r²SCAN with semicore states predicts that an O atom (bonded to 3 In and 1 Ga at 1.89 to 2.36 Å) in amorphous InGaZnO4 (cooled at 3 K/ps) (defect-free, quenched sample 4) (remark: such values missed their lab check; a learned potential made the glass) has a nuclear quadrupole coupling constant C_Q of ¹⁷O of 1.86 MHz.